DFT results

Calculations on La1 Pd8 [I4/mmm] with r2SCAN yield a (ρλ)_max (worst transport axis) of 13.2 ×10⁻¹⁶ Ω m². Calculations on Ca1 P2 Ru2 [I4/mmm] with r2SCAN yield a Bader volume averaged over Ca sites of 12.8 Å³, a Bader volume averaged over Ru sites of 17.0 Å³ and a Bader volume averaged over P sites of 17.1 Å³. With r2SCAN, we obtain for Co8 Y1 Zr3 [R3m] a Bader volume averaged over Y sites of 13.7 Å³, a Bader volume averaged over Zr sites of 14.0 Å³ and a Bader volume averaged over Co sites of 14.4 Å³. Calculations on K2 Mn1 S1 Se2 [P-1] with r2SCAN+rVV10 yield a NN Mn–S separation of 2.20 Å, a NN Mn–Se separation of 2.27 Å and a NN K–Se separation of 3.29 Å.